Simulation summary

Ca3LaGe8 (P-4m2) | PBE+D3 | near-Fermi-level density of states (DOS, window half-width ≈ 0.4 eV) 0.323 states/eV per atom